crystal	system	theory	remark	partial charge of the attacked boron from Bader analysis [e]	leaving O Bader charge [e]	partial charge (Bader) on the molecule's S [e]	partial charge (Bader) on the transferred H [e]
B- and P-doped silica glass with B:P:Si = 3:2:14 (simulated as Si28B6P4O75)	reaction B-O + H2S → B-SH + H-O of one molecule with one B-O bond, in the reaction product of one representative 1.35 Å bond between the attacked B, bound to 3 O, and the leaving O, bridging 1 B and 1 Si at 142°	r2SCAN+rVV10	the glass is a bond-switching model	2.23	-1.47	-0.55	0.66